1. copper(II) bromide (CuBr2) in P4/mmm, #123: PBE+D3(BJ) average Fermi velocity 4.661 10⁵ m/s, elastic stiffness constant C11 116.1 GPa, elastic stiffness constant C12 39.77 GPa, elastic stiffness constant C13 -1.22 GPa, elastic stiffness constant C33 18.54 GPa, elastic stiffness constant C44 -2.49 GPa
2. SnZn6SeTe6 in Cm, #8: PET-OMAD-S (machine-learned potential) ΔE_f -0.33 eV/atom
3. TiWMoSi6 in Fmm2, #42: PBEsol crystal density 6.784 g/cc, ⟨d_NN⟩ 2.610 Å, unit cell dimension a 4.539 Å, cell parameter along the b axis 7.895 Å, lattice constant c 13.56 Å, mean Ti-site bond distance (CN = 10) 2.620 Å
4. TiFeRuO5 in P-1: PBE+U atomic volume 11.4 Å^3/atom